Calculated properties

At the r2SCAN+rVV10 level, a free-standing (101) film of 8 cation layers cut from tetragonal (P42/nmc) Hf0.5Zr0.5O2 (indexed on a 3.6 × 3.6 × 5.2 Å cell, Hf and Zr in alternate planes, with 4 × (O replaced by 2 F) on each face per 45 Å² cell) (remark: not checked against measurements; the film left that phase as it relaxed, and what it became depends on the search) shows a half the slab's total excess 2D stress along the 7.16 Å lattice vector (tensile positive) of -1.57 N/m, an excess stress per surface transverse to the 7.16 Å cell edge (positive values tensile) of -2.70 N/m and an absolute excess shear stress per surface along the 7.16 Å lattice vector of 0.02 N/m.